Calculated properties

At the DFT-PBEsol level, Al1 Mo1 Ru2 (P4/mmm) shows a mean atomic volume of 13.7 Å³/atom.